Simulation summary

Q: What does r2SCAN give for Na₂SbSO₄F₃ in Cmce?
A: The hole mass (along c) is 6.4 m_e, the hole mass (along b) is 7.9 m_e and the hole mass (along a) is 23 m_e.

Q: What does r2SCAN+rVV10 give for RhPoCl in C2/m?
A: The mean electron mass is 0.46 m_e.